First-principles data

With HSE06 hybrid DFT, we obtain for SiGe in No. 95 an a-axis lattice constant of 5.547 angstrom, a c lattice constant of 5.546 angstrom, a ρ_calc of 3.920 g/cm^3 and a mean nearest-neighbour (NN) spacing of 2.384 angstrom.
Calculations on PdFe8Pt in No. 65 with GGA-PBEsol yield a ρ_calc of 10.27 g/cm^3, a mean nearest-neighbour (NN) spacing of 2.420 angstrom, an a-axis lattice constant of 4.133 angstrom, a cell length b of 19.81 angstrom, a c lattice constant of 2.956 angstrom and an average of the 8 shortest interatomic distances from the Pd site of 2.564 angstrom.
With SevenNet-0 (machine-learned potential), we obtain for CuSbAs2 in No. 122 (+3% biaxial strain in the (001) plane) a ΔE vs. the undeformed cell of 1.853 meV/atom and an average in-plane normal stress (+ tensile, − compressive) of 0.356 GPa.
Calculations on NaBiS2 in Cmmm with DFT-LDA (remark: doubtful: it includes the strain energy of another functional's geometry) yield an E − E(I41/amd ordering) of -7.138 meV/atom.